DFT results

At the r2SCAN on HSE06 geometries level, osmium on the silicon site (Os_Si) in beta-Si3N4 (+1 charge state, S = 1/2, symmetry close to Cs) shows a N↑ − N↓ summed over all N atoms of 0.42 electrons, a N↑ − N↓ summed over all Os atoms of 0.54 electrons and a N↑ − N↓ summed over all Si atoms of 0.04 electrons.